Computed values

crystal	symmetry	system	theory	remark	top zone-centre optical mode [cm⁻¹]
Ir6CoFe2	P-31m	+1.5% biaxial strain parallel to (0001)	r2SCAN	without LO-TO splitting	288
AuRhMg4	P4/mmm	-	HSE12s	without LO-TO splitting	347
Bi2Te3-type In2Te3	R-3m	-	r²SCAN+D3(BJ)	without LO-TO splitting	156
Ni3Ti2	C2/m	-	r2SCAN	without LO-TO splitting	305
V2Ir3Al	P4/mmm	-	SevenNet-l3i5 (machine-learned potential)	without LO-TO splitting	301
PdPtLa2P2	P-6m2	-2% biaxial strain parallel to (0001)	HSE06	without LO-TO splitting	310
In2Sc3N5	R-3m	-	BEEF-vdW	without LO-TO splitting	607
HgMg2I4	R-3m	-	rVV10	without LO-TO splitting	278
Ag3Pt	Pm-3m	-	PBEsol	without LO-TO splitting	189
Cd2Mg2STe3	Cm	-1.2% biaxial strain parallel to (001)	r2SCAN	without LO-TO splitting	289
AlHg2CuS4	I-42m	constrained to the CuHg2AlSe4 lattice	MACE-MPA-0 (machine-learned potential)	without LO-TO splitting	302
HfSc2SrO6	R3	-	MACE-MPA-0 (machine-learned potential)	without LO-TO splitting	630
HgMgSe2	R3m	-	r2SCAN	without LO-TO splitting	271
Sr4SSe3	R-3m	-	r²SCAN+D3(BJ)	without LO-TO splitting	246
PbSn2Si5	Cmm2	-	LDA	without LO-TO splitting	434
Ba2GeS4	P2_1/m	-	HSE06	without LO-TO splitting	412
TaTiBa2O6	Fm-3m	-	HSE06	without LO-TO splitting	744
NaIBr2	R-3m	-	r2SCAN	without LO-TO splitting	170
CuNb2CS2	P3m1	-1.5% biaxial strain parallel to (11-20)	PBEsol	without LO-TO splitting	665
SnCu4Mg	F-43m	-	PET-OMAD-S (machine-learned potential)	without LO-TO splitting	308
Co2ZrAs2	I4/mmm	-	MACE-MPA-0 (machine-learned potential)	without LO-TO splitting	286
AlW2Mo3	P4/mmm	-	PBEsol	without LO-TO splitting	308
RbICl2	P63/mmc	-	r²SCAN+D3(BJ)	without LO-TO splitting	282
Ga2AlB3N2Sb4	Cm	-	r2SCAN	without LO-TO splitting	1160
FeAl	Imma	at 2 GPa	PET-OMat-S (machine-learned potential)	doubtful: it relaxed to a cell whose proportions differ from the given one's by over 8%; without LO-TO splitting	380
ReK2RbO4	I-4	at a pressure of 5 GPa	PBEsol	without LO-TO splitting	876
GaTa3C	Cmcm	-	r2SCAN	without LO-TO splitting	718
TiTe	Pnma	-	PBEsol	without LO-TO splitting	259
Rb2TiBr4I2	C2/m	-	PBEsol	without LO-TO splitting	257
BaHOBr	P6_3mc	constrained to the SrHOBr lattice	vdW-DF2	without LO-TO splitting	3508
ZrTa2Si2C5	P3m1	constrained to the Ta2TiSi2C5 lattice	r2SCAN	without LO-TO splitting	824
InRh5CoMo	Pmmm	-	PBEsol	without LO-TO splitting	254